DFT results

Formula	Symmetry	Method	Cell volume per atom [Å3/atom]
SnSi₃Ge₄	No. 38	DFT-PBE	23.9